First-principles data

DFT-r2SCAN gives Ga on Al's site next to Ge on Al's site in wurtzite AlN [P63mc] a binding energy (positive if they attract) (Ga_Al(0) + Ge_Al(+1) → Ga_Al–Ge_Al(+1)) of 0.02 eV and a binding energy (positive if they attract) (Ga_Al(0) + Ge_Al(-1) → Ga_Al–Ge_Al(-1)) of 0.02 eV.

DFT-r2SCAN gives the (010) surface of ZnPdPt2O6 [Cmmm] (ending in half a plane of ZnPd over 2 O) an outer atoms move out from slab middle (Zn) of -0.72 Å and an outer atoms move out from slab middle (Pd) of -0.10 Å.

r2SCAN+rVV10 with HSE06 band edges predicts that v$_{Ga}$ in luzonite-type InGa$_{3}$As$_{4}$ (under the most favorable growth conditions for the defect) has a formation energy with Fermi level at valence band top (charge -3) of 4.23 eV.

DFT-r2SCAN predicts that the interchange of one Ge atom and one Pd atom in La$_{3}$Pd$_{4}$Ge$_{4}$ [Immm, No. 71] (charge: 0) has an energy to exchange two nearby atoms of 0.66 eV.